First-principles data

Within harmonic transition-state theory on rev-vdW-DF2, the reaction MoH(NH3)Cp2* → MoHCp2* + NH3* on Mo/N-terminated β-Mo2N(001) (remark: this method missed its lab check on barriers; the program warned about an electronic state) is found to have a base-10 logarithm of the per-site reverse rate constant in s⁻¹ at 300 °C and unit coverages of 3.2.

The reaction SnCl4 → SnCl3* + Cl* (opening one of the surface's Si-Si bonds) on Si(110):H with one Si–H bond per top-layer atom (cell footprint 1.25 nm²) was studied in rev-vdW-DF2//r2SCAN+rVV10 (remark: r2SCAN+rVV10 missed its lab check on barriers; a lower path may exist), where its energy barrier with respect to the adsorbed state equals 2.00 eV and its transition-state energy referenced to the reactants at infinite separation equals 1.66 eV.

The reaction Cl(g) → Cl(surface) on NiAl(110) slab, initially bare, with Cl surface coverage of 13.0 atoms per square nanometre (simulation cell with a 0.92 nm² cross-section parallel to the surface) was studied in r2SCAN+rVV10 (remark: this method missed its lab check; a rebuilt layer, which a real surface needn't reach), where its cumulative average reaction energy up to this coverage, starting from zero equals -3.37 eV.

An O atom (bonded to 2 In and 2 Ga at 1.90 to 2.19 Å) in indium gallium oxide (amorphous, 3 In per 1 Ga) (defect-free, melt-quenched sample 1) was studied in LAK on r2SCAN geometries (remark: such values missed their lab check; a learned potential made the glass), where its ¹⁷O QCC (C_Q) equals 2.24 MHz.

Within RPBE//rev-vdW-DF2, the decomposition of surface-bound ZnF$_2$ to surface-bound ZnF and fluorine adatom on W(110) (remark: no saddle, as the path falls straight to the products) is found to have an energy of the highest point on the proposed path relative to the gas-phase reactant of -1.71 eV.

The reaction Ru(tmm)(CO)3 → Ru(tmm)(CO)2* + CO (Ru(tmm)(CO)3 = tricarbonyl(trimethylenemethane)ruthenium) on (3 NH$_2$ + 1 NH$_3$) per 4 top Al atoms on AlN(0001) (cell footprint 1.00 nm²) was studied in HSE06-D3(BJ)//r2SCAN+rVV10 (remark: r2SCAN+rVV10 missed its lab check on barriers; the polar slab has an unscreened field; the saddle may be that of another motion), where its energy barrier with respect to the adsorbed state equals 1.92 eV and its transition-state energy referenced to the reactants at infinite separation equals 1.38 eV.

Within ωB97X-D3(BJ), gaseous Hf(NMe2) (name: (dimethylamido)hafnium) is found to have a hafnium–nitrogen distance of 1.987 Å.

Within PBE0-D3(BJ), gaseous Mo(NtBu)2H(NMe2) is found to have a dipole moment of the molecule, μ of 2.14 D, an E(HOMO) of -6.56 eV, a calculated HOMO/LUMO gap, ΔE$_H$-L of 5.51 eV, a zero-point correction of 899.0 kJ mol⁻¹, a standard molar entropy at 298 K of 599 J/(mol K) and a strongest IR band position (harmonic) of 1273 cm⁻¹.

An O atom (bonded to 1 In, 1 Ga and 1 Zn; 3.99 Å from the defect) at interstitial H (charge -1; as a hydroxyl; nearest metals Ga at 2.2 Å, In at 2.5 Å, Zn at 2.6 Å, Ga at 2.7 Å and Ga at 2.8 Å) in a-InGaZnO$_4$ (cooling rate 3 K/ps) was studied in r2SCAN meta-GGA (remark: such values missed their lab check; a learned potential made the glass; it may ionize in a larger cell; metals trap two of the electrons, and in HSE06 such forms are almost never as stable as charge +1; includes a lasting rearrangement of the glass), where its ¹⁷O QCC (C_Q) equals 5.23 MHz and its quadrupolar asymmetry parameter η$_Q$ equals 0.56.

Within scalar-relativistic ωB97M-V, an isolated pair of neutral N and O atoms (lowest electronic state found, relative to the separate atoms) (remark: not checked against measurements) is found to have an interatomic potential energy U(r) at r = 0.25 Å of 866.9 eV, an interatomic potential energy U(r) at r = 0.3 Å of 601.0 eV, an interatomic potential energy U(r) at r = 0.35 Å of 428.7 eV, an interatomic potential energy U(r) at r = 0.4 Å of 303.7 eV, an interatomic potential energy U(r) at r = 0.45 Å of 212.9 eV and an interatomic potential energy U(r) at r = 0.5 Å of 147.6 eV.

The reaction [C6H6N]* + Ru(tmm)(CO)3 → [C6H6N]Ru(tmm)(CO)2* + CO (Ru(tmm)(CO)3 = tricarbonyl(trimethylenemethane)ruthenium) at a full inhibitor layer of aniline (bound by aniline → C6H6N* + H*; 4.5 per nm²) on bare C54-TiSi2(001) (1.57 nm² cell) was studied in rev-vdW-DF2//r2SCAN+rVV10 (remark: not checked against measurements; from a constrained structure, not a true saddle; the slab has a lower form), where its transition-state energy referenced to the reactants at infinite separation equals 6.05 eV and its energy barrier with respect to the adsorbed state equals 6.39 eV.

Within LC-ωPBE-D3(BJ)/SMD//B3LYP-D4 with no outer waters, the aqueous conversion of [Cu(C2H8N2)2(H2O)2]²⁺ (octahedral, doublet, ligand bound by 4 amine N) to [Cu(C2H8N2)2(H2O)]²⁺ (square pyramidal, doublet, ligand bound by 4 amine N) (balanced by liquid water; ligand, in any protonation state: ethylenediamine) (remark: not checked against measurements) is found to have a standard ΔG at 25 °C of -6.8 kJ mol⁻¹.

the decomposition of surface-bound BH$_2$F to surface-bound BH$_2$ and fluorine adatom on Mo(110) was studied in harmonic transition-state theory on optB88-vdW//rev-vdW-DF2 (remark: the same calculation in rev-vdW-DF2 missed its lab check on barriers), where its log10 k$_{fwd}$ (s⁻¹) at 200 °C equals 6.8, its log10 k$_{fwd}$ (s⁻¹) at 300 °C equals 7.9, its log10 k$_{fwd}$ (s⁻¹) at 400 °C equals 8.6, its base-10 logarithm of the per-site reverse rate constant in s⁻¹ at 300 °C and unit coverages equals 4.4 and its log10 of the reactive sticking coefficient at 300 °C equals 0.0.

Within PBEsol + Landauer transport, B at the Σ3 (111)[1-10] symmetric tilt grain boundary (coherent twin) in fcc Rh (interstitial, 5.33 solute atoms per nm²) (remark: the same calculation in r2SCAN missed its lab check on pure metals' clean boundaries; the solute hardly binds there; the solute's site lies off the boundary plane; may not be converged) is found to have a solute-induced increase in specific grain boundary resistance of 0.124 fΩ m², an AR of 0.202 fΩ m², a mean reflection coefficient for electrons of 30.7 % and a Landauer conductance per unit area of 1.524 ×10¹⁵ S/m².

Interstitial Co in bixbyite In2O3 in Ia-3 was studied in DD-RSH-CAM (remark: a lower state may be missing; less sure for a partly filled d or f shell; the host's gap may be too wide; this method missed its lab check), where its transition level ε(2+/3+) measured from the VBM equals 1.06 eV and its transition level ε(2+/3+) measured down from the CBM equals 2.61 eV.

the gas-phase electron-impact dissociative ionization SiF2I2 + e⁻ → F⁺ + SiFI2 + 2e⁻ was studied in B2GP-PLYP-D3(BJ)//ωB97X-D3(BJ) (remark: not checked against measurements), where its thermodynamic threshold (T = 0 K) equals 23.73 eV.

Within r2SCAN meta-GGA, Al_In-H complex near the a-Al$_2$O$_3$/a-In$_3$GaZn$_2$O$_8$ interface (2.3 Å into the a-In$_3$GaZn$_2$O$_8$ from interface 1) (remark: one site in one model; shallow levels aren't counted) is found to have a stable charge state across the a-In$_3$GaZn$_2$O$_8$ band gap of 1 e.

the gas-phase dissociative ionization e⁻ + MoO2Et → Mo(O)Et + O⁺ + 2 e⁻ was studied in CCSD(T)//ωB97X-D3(BJ) (remark: not checked against measurements; a large triples correction), where its thermodynamic threshold (T = 0 K) equals 20.40 eV.

the abstraction BBr$_3$(g) + CH$_3$(g) → BBr$_2$(g) + CH$_3$Br(g) was studied in CCSD(T)//ωB97X-D3(BJ) (remark: the same calculation in ωB97M-V missed its lab check on activation energies; the saddle lies below the separated products; its basis overbinds saddles with such heavy atoms, so the barrier is probably too low), where its ΔH‡(298 K) relative to separated reactants on the doublet surface equals 114.4 kJ mol⁻¹.

Within DD-RSH-CAM, the Cl$_{Te}$ defect in α-GeTe is found to have a shortest Cl–Ge separation, defect charge +1 of 2.57 Å and an off-center distance of the Cl dopant, charge state +1 of 0.36 Å.

Within RPBE//r2SCAN+rVV10, the reaction Zn(tfac)2* → Zn vacancy + Zn(tfac)2(g) (tfac = trifluoroacetylacetonate) at a top Zn atom (originally bonded to 4 F and 1 O) on fluorinated (10$\bar{1}$0)-oriented wurtzite ZnO, fluorine areal density 11.9×10¹⁴ cm⁻² (simulation cell with a 1.34 nm² cross-section parallel to the surface) (remark: not checked against measurements; the surface is metastable, as it has a lower form) is found to have a desorption energy of the volatile etch product of -1.23 eV.

dissociative ionization of gaseous WOF$_4$ into WOF$_3$ + F⁺ + 2 e⁻ by electron impact was studied in CCSD(T)//ωB97X-D3(BJ) (remark: not checked against measurements), where its thermodynamic threshold (T = 0 K) equals 22.87 eV.

Within rev-vdW-DF2//r2SCAN+rVV10, the reaction SiH3CH3(g) → SiH2CH3* + H* (dissociative adsorption) at the two atoms of one dimer (bare Si and bare Si) on clean Si(001)-2×1, with one C atom just under the site (2.36 nm² cell) (remark: r2SCAN+rVV10 missed its lab check on barriers) is found to have an activation energy with respect to the adsorbed reactant of 0.37 eV, an apparent barrier referenced to separated reactants of -0.19 eV and an E$_a$,rev of 2.05 eV.

The reaction [C6H5N]H* + Ru(EtCp)2 → [C6H5N]Ru(EtCp)* + EtCpH (Ru(EtCp)2 = bis(ethylcyclopentadienyl)ruthenium) at a full inhibitor layer of aniline (bound by aniline + OH* → C6H6N* + H2O; 2.3 per nm²), less one molecule per cell, on hydroxylated monoclinic ZrO$_2$ ($\bar{1}$11) surface with a bridging OH density of 4.5 nm⁻² (at a gas pressure of 10 Pa, in a 1.33 nm² simulation cell) was studied in transition-state theory on r2SCAN+rVV10 (remark: not checked against measurements; with estimated vibrations), where its log10 of net reaction events per site per second at 150 °C, disregarding competing reactions equals -23.1, its log10 of net reaction events per site per second at 250 °C, disregarding competing reactions equals -19.0 and its log10 of net reaction events per site per second at 350 °C, disregarding competing reactions equals -16.2.